When the reaction O-[C4H12NSi]* + AlMe3 → O-AlMe2* + [C4H12NSi]Me (AlMe3 = trimethylaluminium) at a full inhibitor layer of bis(dimethylamino)dimethylsilane (bound by SiMe2(NMe2)2 + H* → SiC4H12N* + C2H7N; 2.1 per nm²), less one molecule per cell, on a-SiO2 with an OH site density of 4.1 sites/nm² (10 Pa gas pressure, 1.45 nm² cell) is calculated with transition-state theory on rev-vdW-DF2//r2SCAN+rVV10 (remark: not checked against measurements; one patch of a glass that a learned potential made; the reference layer relaxed to a lower form; the slab has a lower form; with estimated vibrations), the common logarithm of the net per-site reaction rate in s⁻¹ at 150 °C, competition from other reactions ignored is -13.3, the common logarithm of the net per-site reaction rate in s⁻¹ at 250 °C, competition from other reactions ignored is -10.8 and the common logarithm of the net per-site reaction rate in s⁻¹ at 350 °C, competition from other reactions ignored is -9.1.

When SrTiO3 in the perovskite structure with 1 La and 1 Al substituting for Sr and Ti, respectively, per 4 f.u. (most stable configuration found, (001)-oriented film, +2% in-plane biaxial strain, P1 symmetry) is calculated with r2SCAN+rVV10 (remark: not checked against measurements; for one orientation of the dopants), the fraction of O character at the top of the valence band is 0.97, the Ti contribution to the conduction band minimum is 0.92 and the O contribution to the conduction band minimum is 0.05.